First-principles data

crystal; system; theory; remark; result
In₂S₃ analogue of monolayer α-In₂Se₃; in a form with sixfold metals and the middle anion centred (AbCaB), on the polar form's lattice; r2SCAN+rVV10; not checked against measurements; relative energy (polar phase set to zero) 16.70 meV per 5-atom cell
Ge–Sn bond oxidation by peracetic acid in water (GeF₃–SnH₃ cluster model of GeSn); with 3 extra water molecules treated explicitly, 1 mol L⁻¹ etchant, oxidation via a multistep mechanism; ωB97M-V/SMD//B3LYP-D4; this method missed its lab check; "ΔG‡ at 25 °C (maximum rise in G from the reactants or any prior on- or off-path minimum) 80.2 kJ/mol; log10 of the Eyring rate constant per bond (s⁻¹) at 25 °C and 1 M etchant -1.2; per-bond log_10(k_TST/L mol⁻¹ s⁻¹) at 25 °C in the dilute limit -1.2"